{"compound": "diamond (carbon)", "system": "cobalt substitutional, charge 0, spin 1/2, about C2v symmetry, nucleus: Co with 4 C at 1.73 to 1.75 Å, part of the defect and with the most spin", "method": "r2SCAN on HSE06 geometries", "remark": "not checked against measurements", "e²Qq/h (⁵⁹Co) [MHz]": -156}